Calculated properties

AgCuCdSiS4 [I-4] by DFT-r2SCAN -> mean linear thermal expansion at 300 K 8.0 ppm/K, mean linear thermal expansion from 300 to 1000 K 8.9 ppm/K, fully quasi harmonic thermal expansion at 300 K 8.4 ppm/K, mean Gruneisen parameter at 300 K 0.96, thermal pressure at 300 K 1.7 MPa/K, zero point swelling 0.56 % of volume